rutile GeO2 (P42/mnm) doped with Nb on 2.08% of the Ge sites (7.5×10²⁰ cm⁻³), neutral dopants in a periodic supercell, undoped r2SCAN lattice parameters, without SOC
functional: DFT (r2SCAN)
remark: not checked against measurements
average energy of the spin-minority Nb d-derived level within the conduction band, referenced to the valence-band maximum: 4.42 eV
lower edge of the minority-spin Nb d resonance in the conduction band relative to the valence band maximum: 4.20 eV
upper band edge of the Nb d level (minority spin) in the CB above the VB edge: 4.70 eV
occupied fraction of the Nb d-derived minority-spin level inside the conduction band: 0.0 %
minority-spin Nb d conduction-band level weight on Nb: 66 %

Nb-doped HfS2 (P3̅m1), 4.17% Nb_Hf, 6.2×10²⁰ cm⁻³, bulk layered crystal, periodic array of neutral dopants, at the undoped r2SCAN+rVV10 lattice, site symmetry 2/m, no spin-orbit coupling
functional: r²SCAN on r²SCAN+rVV10 geometries
remark: not checked against measurements; another form is close in energy, and other methods may prefer it
average energy of the spin-minority Nb d-derived level within the conduction band, referenced to the valence-band maximum: 1.52 eV
lower edge of the minority-spin Nb d resonance in the conduction band relative to the valence band maximum: 1.28 eV
upper band edge of the Nb d level (minority spin) in the CB above the VB edge: 2.22 eV
occupied fraction of the Nb d-derived minority-spin level inside the conduction band: 0.0 %
minority-spin Nb d conduction-band level weight on Nb: 40 %